formula  space group  system  functional  remark  result  measured
NiAs-type niobium monosulfide  -  -  DFT (r2SCAN)  -  bulk modulus K 187 GPa  -
CaCTeO₅  Pbca  -  DFT (r2SCAN)  -  theoretical density 4.20 g/cm³; decomposition energy (negative if stable) -16 meV atom⁻¹; cohesive energy (E_coh) 5.20 eV atom⁻¹  density 4.171 g/cm³ (mroseite, X-ray density)
half-Heusler RuNbSb  F-43m  -  DFT (r2SCAN)  -  theoretical density 8.97 g/cm³; decomposition energy (negative if stable) -215 meV atom⁻¹; cohesive energy (E_coh) 5.62 eV atom⁻¹  -
Ni₃Na₂O₅  P-1  -  r2SCAN+U  -  bulk modulus K 144 GPa  -
Cu₂LiPS₄  I-42m  -  DFT (r2SCAN)  -  formation enthalpy -0.6 eV atom⁻¹  -
Nb₂ZrC₂  R-3m  -  DFT-PBEsol  -  formation enthalpy -0.7 eV atom⁻¹  -
skutterudite Ru₄CeSb₁₂  -  -  r2SCAN+DMFT at 600 K with a fixed double counting and no 4f levels on trivalent Ce  -  magnetic-ion PDOS normalized to the total DOS at the poorer DMFT gap edge (0 when the gap is absent or determined by a wide band) 0.00 %  -
(001)-oriented BiCaCs surface  P4/nmm  -  DFT (r2SCAN)  -  E_surf 0.1 J/m^2  -
(321)-oriented La₄As₃ surface  I-43d  -  r2SCAN+rVV10  -  E_surf 1.1 J/m^2  -
lithium nickelate  C2/m  -  DFT (r2SCAN)  the magnetic order is undecided  magnetic moment per atom 0.2 Bohr magnetons per atom  -
orthorhombic magnesium silicon nitride  Pna2₁  -  DFT (r2SCAN)  -  formation enthalpy -1.4 eV atom⁻¹  -
wurtz-stannite MgCu₂SiSe₄  -  -  hybrid DFT (HSE06)  -  theoretical Eg 2.1 eV  -
Ga₂Rh₅As  Pbam  -  DFT (r2SCAN)  -  volume 14 Å³/atom  -
LaCCl  C2/m  compare: mixture  BEEF-vdW against the same mixture relaxed again  -  E(compound) − E(competing-phase mixture) in BEEF-vdW 3 meV atom⁻¹  -
Al₂MgGeN₄  I-42m  -  DFT (r2SCAN)  -  magnetic moment per atom 0.0 Bohr magnetons per atom  -
In2TeS2  I41md  -  AMSET (on r2SCAN's bands)  -  electron drift mobility in the PV cell 98.8 cm²/(V s); hole mobility in the cell 4.3 cm²/(V s)  -
(130)-oriented TiGeSi surface  C2/c  -  DFT (r2SCAN)  -  E_surf 1.5 J/m^2  -
Li₂KSb  Fm-3m  -  r2SCAN+rVV10  -  shear modulus G 16 GPa; tensile modulus 40 GPa  -
MoCa₂O₄  Pbca  -  hybrid DFT (HSE06)  -  average altermagnetic splitting ⟨ΔE⟩ from HSE06 0.023 eV  -
Ti₂HfC₃  Immm  -  r2SCAN+DMFT at 600 K with a fixed double counting, paramagnetic  -  DMFT gap in the paramagnetic phase 0.0 eV; DMFT mass renormalization 1.03; DMFT Sommerfeld coefficient Cel/T per formula unit 1.8 mJ/(mol K²); largest DMFT instantaneous on-site magnetic moment (z component) 1.46 μB; largest dynamically screened local magnetic moment along a single axis in the paramagnetic phase (DMFT) 0.04 μB  -
magnesium gallium selenide  I-4  -  DFT (r2SCAN)  -  formation enthalpy -0.9 eV atom⁻¹  -
VMn₂Ge  I4/mmm  double counting: fixed, bands: pbesol, kelvin: 600  PBEsol+DMFT at 600 K with a fixed double counting, paramagnetic  -  DMFT gap in the paramagnetic phase 0.0 eV; DMFT local moment m_loc on long timescales 2.24 μB; largest DMFT instantaneous on-site magnetic moment (z component) 2.88 μB  -
perovskite strontium ferrate(IV)  -  -  DFT (r2SCAN)  -  theoretical density 5.67 g/cm³; decomposition energy (negative if stable) -17 meV atom⁻¹; cohesive energy (E_coh) 5.28 eV atom⁻¹; density of states at the Fermi energy 0.17 per eV per atom  density 5.488 g/cm³ (perovskite, from unit-cell volume)
fluorite-type LaH2  Fm-3m  -  DFT (r2SCAN)  -  relative total energy ΔE of the rutile structure 259 meV atom⁻¹  -
Zn₂CaP₂  P-3m1  -  diffusion Monte Carlo on cohesion (with LDA's fixed nodes, against r2SCAN)  -  DMC correction to the cohesive energy -0.29 eV atom⁻¹  -
BiNiCe  F-43m  -  DFT (r2SCAN)  -  shear modulus G 43 GPa; tensile modulus 110 GPa  -
Dy₆LiS₈  C2/m  -  DFT (r2SCAN)  -  formation enthalpy -2.3 eV atom⁻¹  -
V₄MgO₈  Imm2  -  r2SCAN+U  -  bulk modulus K 132 GPa  -
Pd5PbAs  P4/mmm  -  DFT (r2SCAN)  -  volume 17 Å³/atom  -
(2-1-12)-oriented Co₂BiO₆ surface  P-31m  -  DFT (r2SCAN)  -  WF 6.6 eV  -
Nd2Cu2Hg  Cmmm  -  DFT (r2SCAN)  -  shear modulus G 18 GPa; tensile modulus 51 GPa  -
V₂In₂O₇  Fd-3m  start: HSE06  G0W0 from HSE06  -  Eg (G0W0/HSE06) 1.87 eV; spin-conserving Eg^dir (G0W0/HSE06) 2.47 eV; CBM exchange splitting (G0W0, HSE06 starting point) 0.26 eV; energy separation between spin-up and spin-down valence band maxima from one-shot GW on HSE06 1.05 eV  -